compound	symmetry	case	method	result
CrCdSe2	R3m	-	PET-OMat-S (machine-learned potential)	E_f -0.36 eV atom⁻¹
NiCoSi4(1 1 0) surface	I4_1/amd	3.8 Å film	DFT (LDA)	WF 4.85 eV